Q: What does r²SCAN+rVV10 give for individual Fe atom on a free-standing 1H-MoS2 monolayer in which O occupies one S site of the upper S plane (relaxed adsorption configuration, approached from below)?
A: The Bader charge of Fe is 0.72 e, the Hirshfeld moment of Fe is 2.41 μB, the net spin moment is 2 μB, the shortest Fe-S distance is 2.15 Å and the shortest Fe-Mo distance is 2.52 Å.